First-principles data

Ca2FePtO6 [P21/c]
functional: r2SCAN
closest Fe–O contact distance: 1.90 Å
closest Pt–O contact distance: 2.00 Å
closest Ca–O contact distance: 2.31 Å